DFT results

Within r2SCAN-D4/SMD//B3LYP-D4 with 12 explicit outer waters, the aqueous equilibrium [VO(O2)(H2O)4]⁺ ⇌ [VO(O2)(OH)(H2O)2] + H2O + H⁺ (ligand, in any protonation state: peroxide) (remark: the same calculation in ωB97M-V/SMD missed its lab check; the method's mean absolute error on like measurements is 2.6 log units) is found to have a pKa (25 °C) of 0.7.

[In(H2PO4)(H2O)5]²⁺(aq) ⇌ [In(HPO4)(H2O)5]⁺(aq) + H⁺(aq) (ligand, in any protonation state: phosphate) was studied in ωB97M-V/C-PCM//B3LYP-D4 with no outer waters and a literature proton hydration energy (remark: the same calculation in ωB97M-V/SMD missed its lab check), where its pKa (25 °C) equals -2.9.

Within ωB97M-V/C-PCM//B3LYP-D4 with no outer waters and a literature proton hydration energy, the aqueous equilibrium [Bi(H2O2)(OH)(H2O)4]²⁺ ⇌ [Bi(HO2)(OH)(H2O)3]⁺ + H2O + H⁺ (ligand, in any protonation state: peroxide) (remark: the same calculation in ωB97M-V/SMD missed its lab check) is found to have a pKa (25 °C) of -8.9.

Within ωB97M-V/SMD//B3LYP-D4 with 12 explicit outer waters, the acid ionization of [Co(H2O)6]³⁺ in water to H⁺ and the conjugate base [Co(OH)(H2O)5]²⁺ (remark: this method missed its lab check; the method's mean absolute error on like measurements is 1.6 log units) is found to have a pKa (25 °C) of 1.0 and a ΔG°_rxn(25 °C) of 5.9 kJ/mol.

Within ωB97M-V/SMD//B3LYP-D4 with no outer waters and a literature proton hydration energy, the aqueous equilibrium [Bi(NH3)(H2O)7]³⁺ ⇌ [Bi(NH3)(OH)(H2O)5]²⁺ + H2O + H⁺ (remark: this method missed its lab check; the method's mean absolute error on like measurements is 4.1 log units) is found to have a pKa (25 °C) of -3.0 and a ΔG°_rxn(25 °C) of -17.1 kJ/mol.

the aqueous equilibrium [NbO(O2)2(H2O)2]⁻ ⇌ [NbO(O2)2(OH)]²⁻ + H2O + H⁺ (ligand, in any protonation state: peroxide) was studied in ωB97M-V/C-PCM//B3LYP-D4 with no outer waters and a literature proton hydration energy (remark: the same calculation in ωB97M-V/SMD missed its lab check), where its pKa (25 °C) equals 5.8.

Within PBE0-D3(BJ)/SMD//B3LYP-D4 with 12 explicit outer waters, the dissociation step [Pd(OH)3(H2O)3]⁺ = [Pd(OH)4(H2O)2] + H⁺ (aqueous) (remark: the same calculation in ωB97M-V/SMD missed its lab check; the method's mean absolute error on like measurements is 2.2 log units) is found to have a pKa (25 °C) of 2.8.

the aqueous acid–base equilibrium [In(C6H5O7)(H2O)3] ⇌ H⁺ + [In(C6H5O7)(OH)(H2O)2]⁻ (ligand, in any protonation state: citrate) was studied in ωB97M-V/SMD//B3LYP-D4 with no outer waters and a literature proton hydration energy (remark: this method missed its lab check; the method's mean absolute error on like measurements is 4.1 log units), where its pKa (25 °C) equals 3.2 and its ΔG°_rxn(25 °C) equals 18.2 kJ/mol.